We ran DFT-PBE on SbPbPO6 (P312) (remark: without LO-TO splitting) and found that its top zone-centre optical mode is 708 cm-1. We ran DFT-PBEsol on Zn2SSe (P3m1) (+1% biaxial strain in the (0001) plane) and found that its CBM effective mass is 0.13 m_0.